Simulation summary

r2SCAN on HSE06 geometries predicts that a Mg vacancy in MgO [No. 225] (charge +2, spin 2, about D4h symmetry, nucleus: Mg with 6 O at 2.07 to 2.14 Å, 2.14 Å from the atom with the most spin, mean of 8 alike) (remark: HSE06, which gave the structure, may spread the hole too far) has a ²⁵Mg nuclear quadrupole coupling constant of 1.66 MHz and a local spin population from Voronoi analysis of -0.007 electrons.